DFT results

Ta2NbC3 (Immm), (010) surface, 9.0 Å film
functional: LDA
mean density of states in a window of roughly ±0.2 eV centred on E_F: 0.352 states/eV per atom